Computed values

Within PBEsol, neutral V(Nb) in Nb2ScSi2 in P4/mbm, tetragonal (30-atom cell) is found to have an average DOS within approximately ±0.4 eV of the Fermi level of 0.597 states/eV per atom.
Within PBEsol, a neutral H interstitial in WPd4 in R-3m (35-atom cell) is found to have an average DOS within approximately ±0.4 eV of the Fermi level of 1.050 states/eV per atom.
the Br3CsK2 (010) surface in Immm, orthorhombic (6.9 Å film) was studied in r2SCAN, where its surface energy γ equals 0.1 J/m².
Within r2SCAN+rVV10+SOC, Hf2Se6Sn in P-31m, trigonal is found to have a volume of 26 Å³ per atom.
the BaGa2Ge2 (010) surface in Cmcm, orthorhombic (10.7 Å film) was studied in optB88-vdW, where its calculated band gap equals 0.0 eV.
the chalcopyrite As2GaIn (110) surface (6.2 Å film) was studied in r2SCAN, where its IP equals 5.2 eV.
Within r2SCAN, a film, in (100) orientation, of CaGaInPd2 (about 9 Å thick (on the ordered crystal's own axes), with Si for the outermost Ga) is found to have an average DOS within approximately ±0.2 eV of the Fermi level of 0.501 states/eV per atom.
Al(Sn) in Ge2O7SnZn in C2, monoclinic (1 in 4) was studied in r2SCAN+D3(BJ)-ATM, where its total spin moment ms of the cell equals 1 μ_B and its largest local magnetic moment (spin contribution) equals 0.118 μ_B.
Within PBEsol+DMFT, Sn(Al) (2-fold site) in Al9BaMn2 in P6/mmm, hexagonal (11.1% Sn) is found to have a largest screened d-shell local moment in the paramagnetic phase of 0.965 μ_B and a largest equal-time local magnetic moment of any d shell of 2.046 μ_B.
Within HSE06, a neutral C-on-N antisite in Hf4TiCN4 in I4/m (30-atom cell, from the pure elements) (remark: doubtful: it includes the strain energy of another functional's geometry) is found to have a formation enthalpy of 1.1 eV.
Within r2SCAN, As(Bi) in AgBaBi in P-6m2, hexagonal (12.5% As) is found to have an average DOS within approximately ±0.4 eV of the Fermi level of 0.151 states/eV per atom.
Sb(Sn) (next to 1 Ge and 3 Sn) in Ge2Sn in Cm, monoclinic (1 in 12) was studied in AM05, where its average DOS within approximately ±0.4 eV of the Fermi level equals 0.205 states/eV per atom.
BiCa4ITe2 in I4/mmm, tetragonal was studied in PBEsol, where its elastic constant C13 equals 12.26 GPa, its elastic constant C33 equals 69.70 GPa, its elastic constant C44 equals 15.47 GPa, its ν_VRH equals 0.243, its polycrystalline longitudinal sound velocity equals 3.633 km s⁻¹ and its transverse elastic wave velocity in the polycrystal equals 2.118 km s⁻¹.
Ge2IrPd in Pmn21, orthorhombic was studied in PBEsol, where its E_f equals -0.5 eV/atom.
Within PBEsol, AsMnNb in P-62m, hexagonal (remark: not the ground state) is found to have an E_f of -0.5 eV/atom.
A neutral P vacancy (site 2 of 2) in Al4NP2As in Pmm2 (32-atom cell, from the pure elements) was studied in HSE06 (remark: doubtful: it includes the strain energy of another functional's geometry), where its formation enthalpy equals 3.6 eV.
Within SCAN+rVV10, neutral Sr(Nb) in FeNbO6Sr2 in P21/c, monoclinic (40-atom cell) (remark: not the ground state; doubtful) is found to have a largest local magnetic moment (spin contribution) of 4.123 μ_B.
Cr3Nb3Ta in P6mm, hexagonal was studied in r2SCAN, where its volume equals 15 Å³ per atom.
Within LDA, the (101) surface of Si4C in I41/amd (10.4 Å film) (remark: doubtful: it includes the strain energy of another functional's geometry) is found to have a surface energy γ of 1.2 J/m².
Within r2SCAN, neutral Sr(i) in AuNSr6 in C2/m, monoclinic (32-atom cell) is found to have an average DOS within approximately ±0.4 eV of the Fermi level of 0.737 states/eV per atom.
Within HSE06, the (100) surface of Li3NbO4 in I4/mmm (4.1 Å film) is found to have a mean nearest-neighbor separation of 1.953 angstrom, a slab thickness between the outermost nuclei of 3.013 angstrom and a minimum interatomic distance of 1.864 angstrom.
Co2FeW in P4/mmm, tetragonal was studied in MS-PBEl, where its average DOS within approximately ±0.4 eV of the Fermi level equals 0.640 states/eV per atom.
Within HSE06, the Ag2LaPd5 (100) surface in I4/mmm, tetragonal (8.3 Å film) is found to have a calculated band gap of 0.0 eV.
the F6IrK (11-20) surface in R-3m, rhombohedral (3.8 Å film) was studied in LDA, where its vacuum work function equals 6.6 eV.